Calculated properties

Ge diffusion along the coincidence interface of Rh(111) with O-terminated α-quartz SiO2(0001), matched at 13:4 surface cells, rotated by 13.9°, SiO2 strained by -1.5% and -1.5% / DFT-r2SCAN (remark: this method missed its lab check; an idealized interface) / migration energy of the Ge–vacancy pair on Rh sites along [-101] 1.97 eV / migration energy of the Ge–vacancy pair on Rh sites along [1-21] 1.97 eV